{"compound": "rhombohedral In₂TeSe", "space_group": "R3m", "system": "2D form, layer number N = 1", "method": "PBEsol+D3", "remark": "doubtful", "ionization potential [eV]": 5.4}
{"compound": "cubic CoSbS", "space_group": "P2₁3", "system": "V_Co⁰ defect, 24-atom supercell, elemental reference states", "method": "MS2", "remark": "doubtful: it includes the strain energy of another functional's geometry", "E_form [eV]": 2.8}
{"compound": "TiTaSi4", "space_group": "C2/m", "system": "(100) surface, 20.4 Å film", "method": "PBEsol", "surface energy per unit area [J/m^2]": 1.7}
{"compound": "BaSrNb2O6", "space_group": "Fm-3m", "system": "neutral Nb vacancy, 30-atom cell, from the pure elements", "method": "PBE", "remark": "doubtful: it includes the strain energy of another functional's geometry", "E_form [eV]": 2.9}
{"compound": "trigonal GaInN₂", "space_group": "P3m1", "method": "PBEsol", "average volume per atom [Å³/atom]": 13}
{"compound": "fcc Al", "system": "(110)-oriented surface, 7.1 Å thick film", "method": "PBEsol", "average nearest-neighbour interatomic distance [Å]": 2.772, "extent of the slab's atomic coordinates along the surface normal [Å]": 5.515, "smallest interatomic separation [Å]": 2.757}
{"compound": "rhombohedral SrCu₄As₂", "space_group": "R3̄m", "method": "r2SCAN", "electronic density of states near the Fermi level (within about 0.4 eV) [states/eV per atom]": 0.207}
{"compound": "trigonal MoWS₃Se", "space_group": "P3m1", "system": "V_Mo⁰ defect (next to 6 S), 36-atom simulation cell", "method": "PBE+D3(BJ)", "remark": "doubtful: the moment doesn't fit the electron count, so bands are partly filled on this k-mesh", "calculated gap between the highest occupied and lowest unoccupied levels [eV]": 0.000}